DFT results

hexagonal BiBaLi (P6_3/mmc, #194) by PBEsol → formation energy from the elements -0.88 eV per atom
MnAsSe4 (C2/m), sheet, 2 layers by HSE06 → total magnetic moment per atom 0.39 Bohr magnetons per atom
Cs2MgCrH6 (P-3m1) by CAM-B3LYP (remark: doubtful) → theoretical widest band gap in the vicinity of the Fermi level 5.495 eV
delafossite CuScO2 (R-3m, #166), Hf_Cu center, 1 of 7 replaced by LDA (remark: doubtful: it includes the strain energy of another functional's geometry) → energy of substitution -0.62 eV
monoclinic Au2NiLa2 (C2/m, #12), (010)-oriented surface, 8.0-Å-thick slab by vdW-DF3-opt2 → theoretical band gap 0.00 eV
cubic perovskite BaMoO3 (Pm-3m), K substituting for Ba, 12.5% K by r2SCAN+SOC (remark: doubtful) → D(E) averaged from about 0.4 eV below to about 0.4 eV above E_F 0.364 states/eV per atom
monoclinic Ni2VGe (P2_1/m, #11), (010)-oriented surface, 7.6-Å-thick slab by r2SCAN → theoretical band gap 0.00 eV
NbW3CN3 (P-6m2), Sb substituting for W, 1 in 9 by PET-MAD-S 1.6 (machine-learned potential) → energy of substitution 3.75 eV
tetragonal RuMnScSi2 (I-4m2, #119), (100)-oriented surface, 5.8-Å-thick slab by PBEsol → γ_surf 2.33 J m-2
rhombohedral Cr2VScO6 (R3, #146) by BEEF-vdW → maximum site-projected spin moment 2.705 μB
tetragonal Cu2Ag (I4/mmm, #139), (110)-oriented surface, 3.8-Å-thick slab by PBEsol (remark: doubtful) → work function Φ 4.68 eV
triclinic Sn2Ge5 (P-1, #2) by PBEsol → D(E) averaged from about 0.4 eV below to about 0.4 eV above E_F 0.089 states/eV per atom
SrNiAl2 (R3m), Ag substituting for Ni, 7.69% Ag by HSE06 → D(E) averaged from about 0.4 eV below to about 0.4 eV above E_F 0.457 states/eV per atom
tetragonal CuNpPO (P4/nmm, #129), (100)-oriented surface, 3.7-Å-thick slab by r2SCAN+SOC (remark: doubtful: the cells may be in different spin or electronic states, so their differences needn't come from the stated change) → D(E) averaged from about 0.2 eV below to about 0.2 eV above E_F 0.560 states/eV per atom, maximum absolute local orbital moment 1.307 μB
tetragonal Pt3Mo (P4/mmm, #123) by HSE06 → D(E) averaged from about 0.4 eV below to about 0.4 eV above E_F 0.625 states/eV per atom
tetragonal W2NbTa (P4mm, #99) by r2SCAN → V/N 16.9 Å3/atom
tetragonal Cu2Pt3Ni3Fe4 (I4/mmm, #139) by SevenNet-0 (machine-learned potential) (remark: doubtful: it relaxed to a cell whose proportions differ from the given one's by over 8%) → V/N 12.7 Å3/atom
rhombohedral Bi2ScLaO6 (R3, #146), P_O center (site 2 of 2), 1 of 24 replaced by HSE12 → theoretical HOMO-LUMO gap 1.646 eV, total spin magnetic moment of the cell 1 μB, maximum site-projected spin moment 0.398 μB
SnAg4Se5, slab cut parallel to the (001) plane, roughly 8 Å in thickness, outermost Sn sites occupied by Ti by HSE06 → D(E) averaged from about 0.2 eV below to about 0.2 eV above E_F 0.374 states/eV per atom
monoclinic In3Pd2Sr2 (C2/m, #12) by rMS-RPBEl → D(E) averaged from about 0.2 eV below to about 0.2 eV above E_F 0.466 states/eV per atom
hexagonal Ga2Co3La (P6/mmm, #191), Zn_Ga center, 1 of 12 replaced by r2SCAN → energy of substitution 0.39 eV
tetragonal Ru3NbSi2 (P4/mmm, #123), Ta_Nb center, 1 of 4 replaced by HSE06 → energy of substitution -0.16 eV
triclinic Cu5Pt4Ge (P-1, #2), (100)-oriented surface, 8.5-Å-thick slab by r2SCAN+rVV10+SOC → D(E) averaged from about 0.2 eV below to about 0.2 eV above E_F 0.394 states/eV per atom
cubic Ni2B (Fm-3m, #225) by vdW-DF2 → D(E) averaged from about 0.2 eV below to about 0.2 eV above E_F 0.382 states/eV per atom, mean magnitude of the group velocity on the Fermi surface 5.392 10⁵ m/s
rhombohedral Pt3IrSb8 (R-3, #148) by MACE-MPA-0 (machine-learned potential) → V/N 23.2 Å3/atom
CaZnSn (F-43m) by HSE06 → D(E) averaged from about 0.2 eV below to about 0.2 eV above E_F 0.088 states/eV per atom
orthorhombic In3Ir2TiZr2 (Amm2, #38) by PBEsol → D(E) averaged from about 0.2 eV below to about 0.2 eV above E_F 0.396 states/eV per atom, G_VRH 61.46 GPa, aggregate Young's modulus Y (VRH) 161.0 GPa, Hill-averaged Poisson ratio 0.310, polycrystalline longitudinal elastic wave velocity v_l 4.604 km/s, v_t (polycrystal) 2.415 km/s
trigonal Al2NiPd3Zr2 (P3m1, #156), (11-20)-oriented surface, 8.4-Å-thick slab by SOGGA → D(E) averaged from about 0.2 eV below to about 0.2 eV above E_F 0.691 states/eV per atom
YMnVSi2 (I-4m2), (100) surface, 7.6 Å film by PBEsol (remark: doubtful) → work function Φ 4.16 eV
orthorhombic Au3Pt (Pmmm, #47), (110)-oriented surface, 4.6-Å-thick slab by PBEsol → theoretical band gap 0.00 eV
tetragonal Hf8B5C3 (I4/mmm, #139) by MS2 → D(E) averaged from about 0.4 eV below to about 0.4 eV above E_F 0.395 states/eV per atom
LaIrGeN (P4/nmm), (100) surface, 8.1 Å film by r2SCAN → D(E) averaged from about 0.2 eV below to about 0.2 eV above E_F 0.248 states/eV per atom